Computed values

Q: What does r²SCAN give for Sc at the (10-12)[1-210] symmetric tilt grain boundary in hcp Ru (substituting for Ru 2.9 Å from the boundary plane, one solute atom per 0.69 nm²) (remark: this method missed its lab check)?
A: The solute segregation energy, referenced to a substitutional site in bulk Ru (negative values favour segregation) is -0.20 eV.